First-principles data

amorphous oxide of Ga and Zn in the atomic ratio 2:1, O atom (bonded to 1 Ga and 2 Zn; 2.50 Å from the defect) at interstitial H (charge -1; as H on metal; nearest metals Ga at 1.7 Å, Zn at 1.8 Å, Ga at 2.2 Å, Zn at 3.0 Å and Ga at 3.1 Å) / r2SCAN (remark: not checked against measurements; a learned potential made the glass; usually not the lowest form at this charge; without the cell's charged background, about 0.2 eV higher per unit of positive charge; with the core hole its sign may differ) / initial-state O 1s binding-energy shift (relative to its element's mean in the defect-free film) -0.72 eV / initial-state O 1s binding-energy shift (relative to the same atom without the defect) -0.41 eV
adsorbate-free Co(0001), surface Co atom (bonded to 9 Co, and to Ga of the adsorbate; level with the adsorbate-free surface's top heavy atom; one of 3 alike) beside reacted GaCl3 (split into ClGa (on Co) and 2 × Cl (on Co)), coverage 1.19 per nm² / PBEsol ΔSCF on r²SCAN+rVV10 geometries (remark: its lab check passed, but had no case like this; its calibration, in a metal, may not carry over; other products may be lower; about the mean of a spin-split line) / core-level Co 2p3/2 binding energy (from the Fermi level, calibrated to one measured line) 778.18 eV
reaction Ni(CH2CHCH2)(Cp)* → Ni(CH2CCH2)(Cp)* + H* on Ni-terminated δ-Ni2Si(100) (axes b < a < c) precovered with 1.9 CH2CHCH2 per nm², 1.05 nm² cell / harmonic transition-state theory on r²SCAN+rVV10//rev-vdW-DF2 (remark: the same calculation in rev-vdW-DF2 missed its lab check on clean surfaces' barriers; the layer rearranges into a higher form than its reference, and a lower one may exist; close to its periodic image, so may depend on the cell's size; DFT didn't follow the whole path; may be too fast, as any rise to the separated fragments isn't counted) / log10 of the reaction probability per collision from the gas (300 °C, if the layer doesn't block it) 0.0
boron nitride (F4̄3m, cubic), Mg–vacancy defect pair (Mg_B–V_B), in the lowest form on its migration path / PBEsol (remark: the pair may not be bound; not checked against measurements) / relaxation volume (charge -4, Fermi level at the valence band top) 14.3 Å³ / relaxation volume (charge -4, Fermi level at the conduction band bottom) 12.6 Å³
gaseous SnFCl, name: chlorofluorotin / binary-encounter-Bethe (BEB) theory on G0W0 levels//ωB97X-D3(BJ) (remark: not checked against measurements) / total electron-impact ionization cross section at 100 eV 8.09 Å² / total electron-impact ionization cross section at 200 eV 6.40 Å² / total electron-impact ionization cross section at 500 eV 3.76 Å² / total electron-impact ionization cross section at 1000 eV 2.28 Å²
a-Ga₂O₃, O atom (bonded to 3 Ga at 1.87 to 1.92 Å), defect-free, quenched sample 7 / HSE06 on r²SCAN geometries (remark: such values missed their lab check; a learned potential made the glass) / quadrupole coupling C_Q of ¹⁷O 5.87 MHz
titanium(IV) oxide (P4₂/mnm, tetragonal), rutile-type structure, in tension along [110], other stresses relaxed / r2SCAN (remark: past the first instability in r2SCAN) / volume change (at 13.8% tensile strain) 12.3 % / volume change (at 15% tensile strain) 13.6 % / volume change (at 17.5% tensile strain) 16.1 % / volume change (at 20% tensile strain) 18.7 %
Cu (Fm-3m), adsorbed atomic B on the (100) surface, unreconstructed, with the step along [011], on the vicinal (9 -1 1) surface with terraces 11.4 Å wide, one B per 7.6 Å of step / r²SCAN+rVV10 on rescaled PBEsol geometries (remark: this method missed its lab check; the binding is too near zero to tell its sign) / binding energy to the step (from its best terrace site to its best step site, positive if it gathers at steps) 0.04 eV / change in the step energy per length (on moving the B from the terrace to the step) -5 meV/Å / log10 of the ratio of its best step site's occupancy to its best terrace site's (dilute Boltzmann estimate at 25 °C) 0.7 / log10 of the ratio of its best step site's occupancy to its best terrace site's (dilute Boltzmann estimate at 200 °C) 0.4 / log10 of the ratio of its best step site's occupancy to its best terrace site's (dilute Boltzmann estimate at 400 °C) 0.3
α-quartz silicon(IV) oxide, B–Zr defect pair (B_Si–Zr_Si), charge 0, spin 1/2, about C1 symmetry, nucleus: Si with 4 O at 1.60 to 1.62 Å, 3.32 Å from the atom with the most spin / DD-PBE0 on HSE06 geometries / net spin on the atom (in its Voronoi cell) 0.000 electrons
gas-phase dissociative ionization e⁻ + LaCl2(OEt) → LaCl(OEt)⁺ + Cl + 2 e⁻ / ωB97M-V//ωB97X-D3(BJ) (remark: not checked against measurements) / thermochemical threshold energy at 0 K 10.58 eV
clean (112̄0)-oriented InN surface, reaction N2H4(g) → NH2* + NH2* (dissociative adsorption; NH2 goes to the N atom and NH2 to the In atom) at two bonded surface atoms (bare In and bare N), 1.40 nm² cell / HSE06-D3(BJ)//r²SCAN+rVV10 (remark: not checked against measurements) / adsorption energy before reaction (negative if bound) -1.99 eV / reaction energy (from the separated reactants to the product) -1.57 eV
gaseous Ru(CO)4(py)⁺, cation of: tetracarbonyl(pyridine)ruthenium / ωB97M-V//ωB97X-D3(BJ) / ground-state spin multiplicity 2
lanthanum at the coincidence-lattice interface of copper (111) with the nitrogen-terminated (111) face of TiN, one solute atom per 0.66 nm², matched at 4:3 surface cells, rotated by 30°, TiN strained by -2.4% and -2.4% / PBEsol (remark: not checked against measurements; an idealized interface, with no sites tried inside the TiN; may depend strongly on the coverage; the two sides sheared, so it depends on the coverage) / segregation energy from a substitutional site in bulk Cu (negative if bound) (most stable site) -2.00 eV
bare Al(111) substrate, ordered monolayer of the carboxylic acid C19H38O2 (R-COOH → RCOO* + ½ H2, R = octadecyl), 3.63 molecules per nm², 1 per cell / optB88-vdW on rev-vdW-DF2 geometries (remark: not checked against measurements; noisy by about 0.05 eV) / work function of the uncoated surface 4.22 eV
elementary step H₂* → 2 H* on the Si-terminated (101̄2) surface of TaSi₂ bearing 11.8 preadsorbed Si per nm², 1.53 nm² cell / harmonic transition-state theory on rev-vdW-DF2 (remark: this method missed its lab check on clean surfaces' barriers) / log10 of the forward rate constant in s⁻¹ (200 °C) 4.7 / log10 of the forward rate constant in s⁻¹ (300 °C) 5.6 / log10 of the forward rate constant in s⁻¹ (400 °C) 6.2 / log10 of the backward rate constant in s⁻¹ (300 °C, per site at unit coverages) -1.0 / log10 of the reaction probability per collision from the gas (300 °C) -6.3
N vacancy close to the Si(111)/Si₃N₄ interface, 2.4 Å into the amorphous Si3N4 from interface 1, at a site bonded to 3 Si / HSE06 (remark: one site in one model; shallow levels aren't counted) / stable charge across the gap of Si 1 e
a single Cl adatom on Ag(110) / r²SCAN+rVV10 (remark: not checked against measurements) / adsorption energy from the free atom (negative if bound) -3.449 eV
gas-phase oxidative addition of CH₄ to Mo(CH₂CHCHCH₂)₂ to form MoH(CH₂CHCHCH₂)₂(CH₃) / PW6B95-D3(BJ)//ωB97X-D3(BJ) (remark: the same calculation in ωB97M-V missed its lab check on transition metals' reaction enthalpies) / reaction enthalpy at 298 K -14.8 kJ/mol
bare a-Al₂O₃, etch step CCl4(g) → CCl3 (near the surface, with no covalent bond to it) + Cl (on 1 Al), with the surface's Al-O formed, where the CCl3 is held as a cation (CCl4 breaking its C-Cl bond), 1.11 nm² cell / r²SCAN+rVV10 (remark: one patch of a glass that a learned potential made) / zero-point correction to the activation barrier (from the adsorbed state) -0.01 eV / zero-point correction to the transition-state energy (relative to the separated reactants) 0.01 eV / zero-point correction to the adsorption energy before reaction 0.02 eV / zero-point correction to the reaction energy (from the separated reactants to the product) 0.03 eV
the aqueous cleavage of the Si-Si bond of Si(OH)3-Si(OH)3 (a cluster model of silicon) by OH⁻, 3 further explicit waters, etchant at 1 mol/L, associative path / r²SCAN-D4/SMD//B3LYP-D4 (remark: this method missed its lab check; the change with temperature is unreliable; B3LYP-D4 and ωB97M-V disagree, so the saddle may be misplaced) / log10 of the Eyring rate per bond in s⁻¹ (80 °C, 1 mol/L of etchant) 3.3
Bi-substituted In₂O₃ (Ia-3, 6.25% of the In sublattice, dopant concentration 1.9×10²¹ cm⁻³), periodic array of neutral dopants, site beside 6 O, at the undoped r2SCAN lattice, site symmetry -3, no spin-orbit coupling / HSE06 on r²SCAN geometries (remark: not checked against measurements; another form is close in energy, and other methods may prefer it) / band velocity relative to the undoped band's (corrected for the array's band folding, conduction band, at the level that one electron per dopant would reach) 0.87 / spectral weight kept by the unfolded band (conduction band, at the level that one electron per dopant would reach) 81 % / share of the band on Bi (conduction band, at the level that one electron per dopant would reach) 4.0 % / share of the band on the replaced atom before doping (conduction band, at the level that one electron per dopant would reach) 3.4 %
reaction Ru(cymene)(chd)* → Ru(cyclo[CH2CHCHCHCHCH])(cymene)* + H* on Ru(10-15) precovered with 0.6 cymene per nm², 1.69 nm² cell, chd: 1,3-cyclohexadiene, cymene: p-cymene / rev-vdW-DF2 (remark: this method missed its lab check on clean surfaces' barriers; an adsorbate's ring lies on the surface, and has nearly left its metal; it may split as it lands; the barrier may be far too high, as the path may not begin at the reactant's lowest pose; the layer rearranges into a higher form than its reference, and a lower one may exist; the search may have missed a lower arrangement of the layer) / activation barrier from the adsorbed reactant 0.54 eV
hafnon (hafnium(IV) silicate), Cu atom occupying a Hf lattice site, charge -1, spin 1, about C2v symmetry, nucleus: Si with 4 O at 1.63 Å, 3.39 Å from the atom with the most spin, mean of 2 alike / r²SCAN on HSE06 geometries (remark: the isotropic part lacks core polarization) / isotropic ²⁹Si hyperfine coupling a -1.80 MHz / axial ²⁹Si hyperfine coupling b (A∥ = a + 2b) -0.86 MHz
zincblende zinc monoselenide, Se vacancy, charge +2 / r²SCAN + T-matrix (remark: not checked against measurements; the defect's scattering is probably a little low; a charged defect's resonance can depend on the cell's size; a lower structure may have been missed; this charge state may not be the stable one) / lowest resonant phonon-scattering frequency (sharp or broad, from the scattering phase shifts) 2.9 THz